First-principles data

With r2SCAN+D3(BJ), we obtain for MgSc2GeN4 (I-42m) a heat of formation of -1.27 eV/atom.